| Crystal | Symmetry | Case | Theory | Remark | Result |
|---|---|---|---|---|---|
| amorphous indium gallium zinc oxide with an atomic ratio of In:Ga:Zn = 1:3:6 | - | O atom (neighbours Zn at 1.92 Å (which has 4 O), Zn at 2.03 Å (5 O), Zn at 2.08 Å (4 O), In at 2.24 Å (6 O)), defect-free, quenched sample 5, 1 eV broadening, energy scale calibrated to ZnO's measured peak | r²SCAN with half a core hole | such values missed their lab check; a learned potential made the glass | onset of the O K-edge absorption (where the cross-section reaches 0.25 Mb) 531.64 eV; centroid of the O K-edge absorption (over 528 to 548 eV) 538.53 eV; peak energy of the O K-edge absorption (1st of 2 peaks) 533.9 eV; peak energy of the O K-edge absorption (2nd of 2 peaks) 537.9 eV |
| bare Al(111) surface | - | ordered monolayer of the thiol C11H24S (R-SH → RS* + ½ H2, R = undecyl), 4.15 molecules per nm², 2 per cell | rev-vdW-DF2 | this kind of calculation missed its lab check; such changes were mostly too negative; a thicker slab binds a little more weakly | change in work function on coating -0.82 eV |
| thermal ALD of Ni2Al3 on Al-terminated Ni2Al3(10-11) from Ni(dmap)2, then Al(C2H5)3 | - | doses: 10 Pa for 2 s then 100 Pa for 10 s, with 5 s purges, dmap: 1-dimethylamino-2-propoxide | a mean-field microkinetic model on RPBE//rev-vdW-DF2 (worse than guessing on published processes) | this model missed its lab check; growth from the precursor alone may be false; the precursor already loosens a ligand as it lands; the model has no sink for the precursor's carbon, so any that stays limits growth; saturation is unsure, as dense layers rebuild the surface; no growth of Ni2Al3, with solid Al2O3 favoured; that may be false, as this functional puts deposition too far uphill | net Al growth per cycle (100 °C) 0.00 atoms/nm²; net Ni growth per cycle (100 °C) 0.00 atoms/nm² |
| clean Ge(100)-p(2×2) with buckled dimers | - | surface Ge atom (bonded to 3 Ge, and to Si of the adsorbate; 0.5 Å below the adsorbate-free surface's top heavy atom) beside reacted SiI4 (split into I2Si (on Ge) and 2 × I (on Ge)), coverage 0.78 per nm² | r²SCAN ΔSCF on r²SCAN+rVV10 geometries | its lab check passed, but had no case like this; a 3p hole stands in for the 3d one; other products may be lower | core-level Ge 3d5/2 binding energy (from the vacuum level of the adsorbate-free surface, calibrated to one measured line) 33.56 eV; core-level Ge 3d5/2 binding-energy shift (relative to the substrate's own line) -0.24 eV; initial-state part of the Ge 3d5/2 shift (relative to the substrate's own line) -0.26 eV; final-state (screening) part of the Ge 3d5/2 shift (relative to the substrate's own line) 0.02 eV |
| wurtzite AlN | - | pair made of a nitrogen vacancy and substitutional zirconium on the aluminum site, charge -2 | r2SCAN | such values missed their lab check | initial-state N 1s binding-energy shift from the perfect crystal (one atom 2.6 Å from the defect's centre) -1.14 eV; initial-state N 1s binding-energy shift from the perfect crystal (mean over 2 atoms 2.7 Å from the defect's centre) -1.13 eV; initial-state N 1s binding-energy shift from the perfect crystal (one atom 2.9 Å from the defect's centre) -0.68 eV; initial-state N 1s binding-energy shift from the perfect crystal (mean over 4 atoms 3.3 Å from the defect's centre) -1.25 eV; initial-state N 1s binding-energy shift from the perfect crystal (mean over 2 atoms 3.6 Å from the defect's centre) -1.00 eV; initial-state N 1s binding-energy shift from the perfect crystal (mean over 2 atoms 3.8 Å from the defect's centre) -0.83 eV |
| TaC | Fm-3m | free-standing 0.43 nm diameter [111] nanowire, 10 atoms per repeat, as Ta5C5 | r2SCAN | partly reconstructed from the ideal cut; magnetic here, unlike the bulk, perhaps spuriously; another spin state competes; a lower magnetic state may have been missed | largest atomic magnetic moment 0.08 μB; lowest atomic magnetic moment (negative if opposed to the largest) -0.08 μB; net sum of the atomic magnetic moments (per 10-atom cell) 0.00 μB |
| cubic ZnS (F-43m) containing 1.6×10²¹ cm⁻³ substitutional Br on S sites (6.25% site fraction) | - | periodic array of neutral dopants, at the undoped r2SCAN lattice, no spin-orbit coupling | r2SCAN | the same calculation in HSE06 missed its lab check | rise of the absorption edge (undoped host with as many electrons in rigid bands) 1.323 eV; optical effective mass (undoped host with as many electrons in rigid bands) 0.505 m_e; unscreened plasma energy (undoped host with as many electrons in rigid bands) 2.09 eV |
| NbN | P-6m2 | vacancy-mediated rhodium diffusion, on Nb's site, paired with a vacancy of Nb | PBEsol on r²SCAN geometries | the same calculation in r2SCAN missed its lab check | activation energy of diffusion at a fixed vacancy concentration 2.20 eV |
| gas-phase reaction W(OH)2Cl3 + H2O → W(OH)3Cl2 + HCl | - | - | CCSD(T)//ωB97X-D3(BJ) | the same calculation in ωB97M-V missed its lab check on activation energies; the saddle lies below the separated products; strong spin-orbit coupling is left out; its basis overbinds saddles with such heavy atoms, so the barrier is probably too low | activation enthalpy at 298 K (from separated reactants, doublet path) 4.2 kJ/mol |
| bare m-HfO2(-111) | - | band of the antisymmetric Hf-O stretch of O bonded to four Hf (one mode per cell) at the reacting site after the step HfCl3* → HfCl2* + Cl* (earlier: HfCl4 dissociates at its bond to Cl), 1.3 nm² cell | PBEsol | the product may have lower forms | mean length of the stretching bonds 2.104 Å |
| single Ca atom on free-standing monolayer 1H-MoSe2 with one Se of the top layer substituted by O | - | - | rev-vdW-DF2 on r²SCAN+rVV10 geometries | the same calculation in r2SCAN+rVV10 missed its lab check | binding energy (at its deepest site, against the free atom, positive if bound) 2.15 eV; energy relative to the free atom (at the transition state for passing through) 2.16 eV; energy relative to an adatom on the pristine sheet (at its deepest site) -1.13 eV; energy relative to an adatom on the pristine sheet (at the transition state for passing through) 3.18 eV |
| clean Pd(111) surface | - | C atom (in C2H5Ga; bonded to 3 H and C) of reacted GaEt3 (split into C2H5Ga (on Pd) and 2 × C2H5 (on Pd)), coverage 0.95 per nm² | RPBE ΔSCF on r²SCAN+rVV10 geometries | its lab check passed, but had no case like this; other products may be lower; a charge-transfer final state, so the main line may lie higher | core-level C 1s binding energy (from the Fermi level, calibrated to one measured line) 284.75 eV |
| Al-site Ga near the a-Al2O3/a-In3GaZn2O8 interface | - | 0.3 Å into the amorphous In3GaZn2O8 from interface 1, at a site bonded to 5 O | HSE06 | one site in one model; shallow levels aren't counted | stable charge across the gap of amorphous In3GaZn2O8 0.00 e |
| gaseous MgCpCl | - | name: chloro(cyclopentadienyl)magnesium | ωB97X-D3(BJ) | - | zero-point energy 2.335 eV |
| amorphous indium gallium zinc oxide with an atomic ratio of In:Ga:Zn = 2:1:1 | - | O atom (bonded to 2 In and 1 Ga; 3.18 Å from the defect) at an O vacancy with one H 3.7 Å away (charge -1; as H on metal; the missing O was bonded to 1 In, 1 Ga and 1 Zn; the metals nearest to the vacant site are In at 2.2 Å, In at 2.6 Å, Ga at 3.3 Å, Zn at 3.6 Å and Ga at 3.8 Å) | HSE06 on r²SCAN geometries | such values missed their lab check; a learned potential made the glass; it may ionize in a larger cell; metals trap two of the electrons, and in HSE06 such forms are almost never as stable as charge +1; includes a lasting rearrangement of the glass | quadrupole coupling C_Q of ¹⁷O 4.79 MHz |
| the reactant complex of the gas-phase protolysis WOF4 + PH3 → WO(PH2)F3 + HF | - | singlet | ωB97M-V//ωB97X-D3(BJ) | not checked against measurements | enthalpy at 298 K relative to the separated reactants -42.8 kJ/mol |
| first transition state in the aqueous cleavage of the Si-N bond of Si(NHSiH3)2(OH)-NHSiH3 (a cluster model of silicon nitride) by F⁻ with NH4⁺ | - | 3 further explicit waters, etchant at 1 mol/L, its parts already together, associative path; at this point: Si-F forms | ωB97M-V/SMD//B3LYP-D4 | - | Si-N Wiberg bond order (bond to the leaving group) 0.76; intrinsic atomic orbital charge on the leaving N -1.17 e; Si-F Wiberg bond order (forming bond) 0.23 |
| clean Si(111)-2x2, adatom model | - | reaction InCH3(g) → InCH3* (adsorption of a growth species), 1.54 nm² cell | RPBE//r²SCAN+rVV10 | not checked against measurements; includes a rearrangement of the surface | adsorption energy (negative if bound) -1.21 eV |
| RhCl2 adsorbed on (110)-oriented, Al/Rh-terminated RhAl after prior adsorption of 5.9 AlCl per nm² | - | 1.01 nm² cell | RPBE//rev-vdW-DF2 | the same calculation in rev-vdW-DF2 missed its lab check on clean surfaces; the layer rearranges into a higher form than its reference, and a lower one may exist; an adsorbed state may be short-lived | formation energy (against Rh(s), HCl(g) and H2(g)) 1.33 eV; change in adsorption energy from the clean surface (positive if weaker) 2.29 eV |
| 4H-SiC | P63mc | Be on Si's site next to interstitial O, 4H polytype, charge 0, Cs symmetry, local vibrational mode: the 2nd highest of 2 | RPBE at r²SCAN's lattice | may lie within the host's longitudinal optical band | harmonic wavenumber (96-site cell, one k-point) 997 cm-1 |
| amorphous Ta2N with one added Au atom | - | relaxed from the largest voids, mean over sites | r2SCAN | not checked against measurements; a learned potential made the glass; an estimate, as the glass settled further at some sites | solution energy (against bulk Au) 0.60 eV |
| elementary step N2H4* + Br* → NH2NH* + HBr* on Hf/N-terminated HfN(100) | - | - | harmonic transition-state theory on optB88-vdW//rev-vdW-DF2 | the same calculation in rev-vdW-DF2 missed its lab check on barriers; freeing the products takes more than this barrier; the path's real top is probably higher; probably too high; only an estimate, as no saddle converged; a reactant or product has no intact minimum | log10 of the forward rate constant in s⁻¹ (200 °C, per site at unit coverages) -1.3; log10 of the forward rate constant in s⁻¹ (300 °C, per site at unit coverages) 1.5; log10 of the forward rate constant in s⁻¹ (400 °C, per site at unit coverages) 3.4 |
| amorphous Ga-Zn oxide (Ga:Zn = 2:1) | - | O atom (bonded to 1 Ga and 2 Zn; 2.98 Å from the defect) at an O vacancy (charge +2; the missing O was bonded to 2 Ga and 1 Zn; nearest metals Ga at 2.3 Å, Zn at 2.3 Å, Ga at 2.4 Å, Ga at 3.1 Å and Ga at 3.4 Å) | LAK on r²SCAN geometries | such values missed their lab check; a learned potential made the glass; the sign means little, as η is near 1 | quadrupole coupling C_Q of ¹⁷O -3.49 MHz |
| gas-phase reaction Sn(CH3)4 + N2H4 → Sn(NH2NH)(CH3)3 + CH4 | - | - | ωB97M-V//ωB97X-D3(BJ) | - | reaction enthalpy at 298 K -23.1 kJ/mol; Gibbs energy of reaction at 100 °C and 1 bar -21.9 kJ/mol; Gibbs energy of reaction at 200 °C and 1 bar -21.3 kJ/mol; Gibbs energy of reaction at 300 °C and 1 bar -20.7 kJ/mol; Gibbs energy of reaction at 400 °C and 1 bar -20.0 kJ/mol |
| HfZrO4 | Pc | La on Zr's site next to a vacancy of O, polar orthorhombic phase, Hf and Zr in alternate (001) planes, charge 0, spin 1/2, on the O site with 1 Hf and 2 Zr at a mean 2.11 Å, about C1 symmetry, nucleus: O with 2 Hf at 2.05 to 2.13 Å and 1 Zr at 2.17 Å, 2.13 Å from the atom with the most spin | DD-PBE0 on HSE06 geometries | - | isotropic ¹⁷O hyperfine coupling a -7.41 MHz; axial ¹⁷O hyperfine coupling b (A∥ = a + 2b) -1.69 MHz; quadrupole coupling eQVzz/h of ¹⁷O 2.29 MHz; net spin on the atom (in its Voronoi cell) 0.034 electrons |
| TaSi2 | P6_222 | freestanding 1.2-nm-thick (10-10)-oriented thin film, 17 atomic layers, both faces Si-terminated and cut 0.66 Å above the next Si layer | RPBE on rescaled r²SCAN geometries | - | density of states at the Fermi level 0.565 states/(eV atom) |
| chlorine-terminated Si0.5Ge0.5 (100) in the 2×1 reconstruction with singly capped dimer atoms | - | one impact of a neutral 25 eV Kr atom, incident along the normal, on a line that passes 0.53 Å from Cl 2.0 Å above the top and 1.22 Å from Ge at the top, slab at 0 K | r²SCAN molecular dynamics | one trajectory, not a mean | kinetic energy of the atoms that stay (at the run's end, after 583 fs) 4.44 eV; gain in potential energy (at the run's end, after 583 fs) 11.49 eV; energy carried off by the damping that stands for the surrounding solid (at the run's end, after 583 fs) 8.32 eV |
| β-Ga2O3 (C2/m) with substitutional Ta_Ga at a concentration of 1.6×10²¹ cm⁻³ (4.17% of Ga sites) | - | periodic array of neutral dopants, site beside 6 O, at the undoped r2SCAN lattice, site symmetry m, no spin-orbit coupling | HSE06 on r²SCAN geometries | not checked against measurements | mean energy of the minority-spin Ta d level in the conduction band (above the valence band edge) 6.50 eV; bottom of the minority-spin Ta d level in the conduction band (above the valence band edge) 6.25 eV; top of the minority-spin Ta d level in the conduction band (above the valence band edge) 6.83 eV; filling of the minority-spin Ta d level in the conduction band 0.0 %; share on Ta of the minority-spin Ta d level in the conduction band 60 % |
| amorphous indium gallium zinc oxide with an atomic ratio of In:Ga:Zn = 3:1:1 | - | In atom (bonded to 6 O at 2.03 to 2.33 Å), defect-free, quenched sample 8 | r2SCAN | such values missed their lab check, which had only other elements; a learned potential made the glass | quadrupole coupling C_Q of ¹¹⁵In 156 MHz; field-gradient asymmetry η 0.76 |
| ZB GaAs | - | pair made of substitutional silicon on the arsenic site and a gallium-on-arsenic antisite defect, charge 0, spin 1/2, about C1 symmetry, nucleus: As with 4 Ga at 2.46 to 2.48 Å, 3.82 Å from the atom with the most spin | PBEsol on HSE06 geometries | sensitive to the k-mesh | quadrupole coupling eQVzz/h of ⁷⁵As 22.6 MHz; net spin on the atom (in its Voronoi cell) 0.032 electrons |
| dissociation of adsorbed HCOOH to adsorbed HCO and OH on the Mo(110) surface with (CH3)3CN preadsorbed at a coverage of 2.9 nm⁻² | - | 1.75 nm² cell | RPBE//rev-vdW-DF2 | any barrier to entering the layer is left out | energy of the transition state relative to the gas-phase reactant 0.50 eV |
| SiHF2/Ir(100) | - | - | r²SCAN+rVV10//rev-vdW-DF2 | the same calculation in rev-vdW-DF2 missed its lab check | formation energy (against HF(g), SiH4(g) and H2(g)) -4.21 eV |